Simulation summary

| Formula | Space group | Theory | Result |
|---|---|---|---|
| intermetallic Sr$_2$MgGa | No. 123 | r2SCAN | V$_{zz}$ at the Sr nucleus -0.17 ×10²¹ V/m²; η of the EFG at Sr 0.00; Sr NQCC (absolute value) 1.24 MHz; highest Sr NQR frequency 0.206 MHz; V$_{zz}$ at the Mg nucleus 0.21 ×10²¹ V/m²; η of the EFG at Mg 0.00 |
| Y2MnCrO6 | P21/c | r²SCAN+U | V$_{zz}$ at the Y nucleus -7.15 ×10²¹ V/m²; η of the EFG at Y 0.29; V$_{zz}$ at the Mn nucleus -1.91 ×10²¹ V/m²; η of the EFG at Mn 0.56; Mn NQCC (absolute value) 15.3 MHz; highest Mn NQR frequency 4.34 MHz |
| MgRh$_2$RuO$_6$ (magnesium rhodium ruthenium oxide) | No. 146 | r2SCAN | V$_{zz}$ at the Mg nucleus 0.61 ×10²¹ V/m²; η of the EFG at Mg 0.19; Mg NQCC (absolute value) 2.92 MHz; highest Mg NQR frequency 0.870 MHz; V$_{zz}$ at the Ru nucleus 17.8 ×10²¹ V/m²; η of the EFG at Ru 0.17 |
| Cs$_3$TlFe$_2$Cl$_8$ (cesium thallium iron chloride) | No. 5 | r²SCAN+U+rVV10 | V$_{zz}$ at the Tl nucleus 4.28 ×10²¹ V/m²; η of the EFG at Tl 0.85; V$_{zz}$ at the Fe nucleus 15.1 ×10²¹ V/m²; η of the EFG at Fe 0.53 |
| InNb$_6$S$_8$ (indium niobium sulfide) | No. 147 | r2SCAN | V$_{zz}$ at the In nucleus -13.4 ×10²¹ V/m²; η of the EFG at In 0.00; In NQCC (absolute value) 251 MHz; highest In NQR frequency 41.8 MHz; V$_{zz}$ at the Nb nucleus -2.93 ×10²¹ V/m²; η of the EFG at Nb 0.65 |
| Gd$_2$Mo$_2$C$_3$ (gadolinium molybdenum carbide) | No. 12 | r2SCAN | V$_{zz}$ at the Gd nucleus -8.85 ×10²¹ V/m²; η of the EFG at Gd 0.55; Gd NQCC (absolute value) 272 MHz; highest Gd NQR frequency 143 MHz; V$_{zz}$ at the Mo nucleus -18.4 ×10²¹ V/m²; η of the EFG at Mo 0.32 |
| MgAu2Zn5 | Immm | r2SCAN | V$_{zz}$ at the Mg nucleus 3.57 ×10²¹ V/m²; η of the EFG at Mg 0.27; Mg NQCC (absolute value) 17.2 MHz; highest Mg NQR frequency 5.08 MHz |
| C$_8$H$_{10}$KNO$_6$S | No. 2 | r²SCAN+rVV10 | V$_{zz}$ at the K nucleus -0.65 ×10²¹ V/m²; η of the EFG at K 0.47; K NQCC (absolute value) 0.947 MHz; highest K NQR frequency 0.490 MHz; V$_{zz}$ at the N nucleus -6.17 ×10²¹ V/m²; η of the EFG at N 0.52 |
| La$_4$Ni$_3$Sb$_8$ (lanthanum nickel antimonide) | No. 121 | r²SCAN+rVV10 | V$_{zz}$ at the La nucleus -3.13 ×10²¹ V/m²; η of the EFG at La 0.17; La NQCC (absolute value) 15.6 MHz; highest La NQR frequency 3.33 MHz |
| Rb2HfBr4Cl2 | C2/m | r²SCAN+rVV10 | V$_{zz}$ at the Rb nucleus -0.62 ×10²¹ V/m²; η of the EFG at Rb 0.50; Rb NQCC (absolute value) 2.00 MHz; highest Rb NQR frequency 1.04 MHz; V$_{zz}$ at the Hf nucleus -12.3 ×10²¹ V/m²; η of the EFG at Hf 0.08 |
| intermetallic Ta$_2$Nb$_3$Al | No. 65 | r2SCAN | V$_{zz}$ at the Ta nucleus 5.56 ×10²¹ V/m²; η of the EFG at Ta 0.72; Ta NQCC (absolute value) 426 MHz; highest Ta NQR frequency 86.3 MHz; V$_{zz}$ at the Al nucleus 0.58 ×10²¹ V/m²; η of the EFG at Al 0.83 |
| Sr2Mg3Zn2 | C2/m | r2SCAN | V$_{zz}$ at the Sr nucleus 4.33 ×10²¹ V/m²; η of the EFG at Sr 0.73; Sr NQCC (absolute value) 31.9 MHz; highest Sr NQR frequency 5.08 MHz; V$_{zz}$ at the Zn nucleus 2.17 ×10²¹ V/m²; η of the EFG at Zn 0.76 |
| intermetallic La$_2$Pd$_5$Cu$_2$In | No. 127 | r2SCAN | V$_{zz}$ at the La nucleus 9.56 ×10²¹ V/m²; η of the EFG at La 0.37; La NQCC (absolute value) 47.6 MHz; highest La NQR frequency 10.1 MHz; V$_{zz}$ at the Cu nucleus -6.14 ×10²¹ V/m²; η of the EFG at Cu 0.69 |
| NiGa2Al6 | Immm | r2SCAN | V$_{zz}$ at the Ni nucleus 1.15 ×10²¹ V/m²; η of the EFG at Ni 0.18; Ni NQCC (absolute value) 4.52 MHz; highest Ni NQR frequency 2.27 MHz; V$_{zz}$ at the Ga nucleus -0.21 ×10²¹ V/m²; η of the EFG at Ga 0.97 |
| intermetallic SrCa$_2$Pd$_2$Pt$_7$ | No. 166 | r2SCAN | V$_{zz}$ at the Sr nucleus 5.40 ×10²¹ V/m²; η of the EFG at Sr 0.00; Sr NQCC (absolute value) 39.8 MHz; highest Sr NQR frequency 6.64 MHz; V$_{zz}$ at the Ca nucleus 0.34 ×10²¹ V/m²; η of the EFG at Ca 0.00 |
| KSmPdO3 | C2/m | r2SCAN | V$_{zz}$ at the K nucleus -1.09 ×10²¹ V/m²; η of the EFG at K 0.32; K NQCC (absolute value) 1.59 MHz; highest K NQR frequency 0.811 MHz |